DFT results

tetragonal Ag3SiTe4 [I-42m], Ga_Si, 1-in-5 replacement by DFT-HSE06 -> ΔE_sub -0.24 eV
triclinic MgGa2Se2Te2 [P1] by MACE-MPA-0 (machine-learned potential) -> bulk elastic modulus 31 GPa
monoclinic Hf3Ta2AlC2 [Cm] by DFT-PBEsol -> unit cell dimension a 5.449 angstrom, b 3.144 angstrom, cell parameter along the c axis 14.75 angstrom, calculated density 12.46 g/cm³, avg. NN distance rNN 2.399 angstrom, average distance d_avg from Al to the 12 nearest atoms 3.030 angstrom
monoclinic Eu2Ca4Sn3Pb5 [C2] by MACE-MPA-0 (machine-learned potential) -> E_f -0.45 eV atom⁻¹
tetragonal KBa4Bi3O [I4/mcm], V_O^0, supercell size: 36 atoms by DFT (LDA) -> calculated largest gap near EF 0.334 eV, calculated highest occupied to lowest unoccupied eigenvalue gap 0.000 eV
orthorhombic Y3Cu2 [Cmmm] by MACE-MPA-0 (machine-learned potential) -> bulk elastic modulus 48 GPa
triclinic GaPO2S2 [P1] by HISS -> calculated largest gap near EF 4.961 eV, calculated highest occupied to lowest unoccupied eigenvalue gap 4.961 eV
trigonal Ta4V5WC5 [P3m1], B_C (site 1 of 5), 20% B doping by DFT (LDA) -> DOS within ~0.4 eV of EF 0.522 states/eV per atom
(10-10)-oriented trigonal YScSb2 surface [P-3m1], 14.5 Å thick by HSEsol (remark: doubtful: it includes the strain energy of another functional's geometry) -> surface formation energy 0.95 J/m2
monoclinic InGa7P5As3 [Pm], C_P (site 1 of 5), 1-in-10 replacement by DFT-HSE06 -> ΔE_sub 3.49 eV
Mn2CoGa [F-43m], As substituting for Ga, 1 in 8 by r2SCAN+rVV10 -> DOS within ~0.4 eV of EF 0.325 states/eV per atom, spin polarization near EF 25.02 %, total spin moment per cell 66 μ_B, maximum site-projected spin moment 3.724 μ_B
Sb4Te3 [R-3m], Be substituting for Sb (6-fold site), 1 in 16 by DFT-PBEsol -> ΔE_sub 0.38 eV
(1 0 0)-oriented tetragonal CaPd4In2 surface [P42/mnm], 11.7 Å thick by r2SCAN+rVV10 -> surface formation energy 1.30 J/m2
orthorhombic MnIrCoSi [Imm2] by HSE12s -> DOS within ~0.4 eV of EF 0.269 states/eV per atom, spin polarization near EF 16.30 %, maximum site-projected spin moment 4.026 μ_B
(1 0 1)-oriented MoSi2-type Au2Al surface, 15.6 Å thick by r2SCAN+SOC -> DOS within ~0.2 eV of EF 0.228 states/eV per atom
hexagonal Ti2Sn [P63/mmc] by r2SCAN+D3(BJ)+SOC -> DOS within ~0.4 eV of EF 0.744 states/eV per atom
(1 0 0)-oriented stannite Cu2CdGeS4 surface, 13.6 Å thick by DFT-PBEsol -> IP 5.87 eV
cubic Cr23C6 [Fm-3m], Mo_Cr (3-fold site), 1-in-23 replacement by r2SCAN+rVV10 -> ΔE_sub 0.59 eV
(1 1 0)-oriented cubic V2MoFe surface [Fm-3m], 8.3 Å thick by DFT-PBEsol -> surface formation energy 3.12 J/m2
triclinic Na2MnP2O7 [P-1] by PBEsol+DMFT -> highest long-lived on-site d-electron moment in the paramagnetic (PM) phase 4.873 μ_B, largest instantaneous d-shell magnetic moment 4.885 μ_B
CePd2Al7In [Cm] by rVV10 -> magnetic moment per atom 0.08 μB per atom
RaAs3 [C2/m], K substituting for Ra, 1 in 8 by DFT-r2SCAN -> DOS within ~0.4 eV of EF 0.123 states/eV per atom
MgHgSe2 [Pmn21], neutral Mg vacancy, 32-atom cell, from the pure elements by MACE-MPA-0 (machine-learned potential) -> E_form 3.35 eV
beta-B3Si, Fe_Si (site 1 of 2), 1-in-8 replacement by DFT-HSE06 -> total spin moment per cell 2 μ_B, maximum site-projected spin moment 2.838 μ_B
orthorhombic Pb2Ge5Se5Te2 [Imm2] by DFT-r2SCAN -> atomic volume 26.9 Å³ per atom
CaMnCl6, neutral Ca vacancy in a sheet, 32-atom cell by DFT-HSE06 -> IP 8.19 eV
MoSi2-type Ti2Pd [I4/mmm], As_Ti, 1-in-18 replacement by HSEsol -> DOS within ~0.4 eV of EF 0.521 states/eV per atom
NbRuCoAg [Pmmm] by optB86b-vdW -> DOS within ~0.4 eV of EF 0.721 states/eV per atom, maximum site-projected spin moment 0.745 μ_B
orthorhombic Y5AgZn2 [Fmmm], Lu_Y (15-fold site), 1-in-20 replacement by DFT-PBEsol -> DOS within ~0.4 eV of EF 1.136 states/eV per atom
(0001)-oriented hexagonal RbMo3Se3 surface [P63/m], 8.9 Å thick by DFT-HSE06 -> calculated smallest direct gap 0.694 eV
tetragonal Pt5Zn [P4/mmm] by HISS -> DOS within ~0.4 eV of EF 0.720 states/eV per atom
rhombohedral LiScHf2O6 [R3], Cd_Li, 1-in-4 replacement by rVV10 -> calculated largest gap near EF 4.302 eV, calculated highest occupied to lowest unoccupied eigenvalue gap 0.000 eV